Computed values

## Hf2ZrPd (P4/mmm)
r²SCAN results
volume: 20.2 Å³ per atom

## RbKAl2Br8 (R-3)
r2SCAN+rVV10 results
volume: 34.0 Å³ per atom

## BaAlSn (P-6m2)
r²SCAN results
volume: 32.6 Å³ per atom

## La6SbAs3P2 (C2/m)
r2SCAN+rVV10 results
volume: 29.7 Å³ per atom

## Li3Ni2PdO6 (C2/m)
r2SCAN+U results
volume: 8.9 Å³ per atom

## TlNdMgCl6 (P-31c)
r2SCAN+rVV10 results
volume: 30.1 Å³ per atom

## Ba4SrInGa5 (P-6m2)
r²SCAN results
volume: 31.3 Å³ per atom

## Ca2PdAg (P21/m)
r²SCAN results
volume: 24.9 Å³ per atom

## Ag2AsS3 (Imm2)
r²SCAN results
volume: 22.6 Å³ per atom

## Au5Sb (Cmmm)
r²SCAN results
volume: 18.8 Å³ per atom

## CoPd2Cu (R-3m)
r²SCAN results
volume: 13.3 Å³ per atom

## C14H10Au2CuN6 (P21/c)
r2SCAN+rVV10 results
volume: 12.2 Å³ per atom

## LiBe4P3 (R-3m)
r²SCAN results
volume: 13.3 Å³ per atom

## SrCa3Pt (C2)
r²SCAN results
volume: 36.5 Å³ per atom

## Ba4SrCa5 (P4/mmm)
r²SCAN results
volume: 53.6 Å³ per atom

## Zn3FeInO6 (R3m)
r2SCAN+U results
volume: 11.9 Å³ per atom

## Y3Cu2 (P4/mbm)
r²SCAN results
volume: 23.6 Å³ per atom

## Fe2Ni8Rh (C2/m)
r²SCAN results
volume: 11.1 Å³ per atom

## Ta2Mn3Si (P63/mmc)
r²SCAN results
volume: 13.5 Å³ per atom

## W3O7F (Cmmm)
r2SCAN+U results
volume: 11.7 Å³ per atom

## TlAgScCl6 (C2)
r2SCAN+rVV10 results
volume: 28.1 Å³ per atom

## LaAc2NpO8 (P2/m)
r²SCAN results
volume: 15.5 Å³ per atom

## Zn3AsICl2 (Pm)
r2SCAN+rVV10 results
volume: 26.6 Å³ per atom

## NiPdCuSn (F-43m)
r²SCAN results
volume: 14.3 Å³ per atom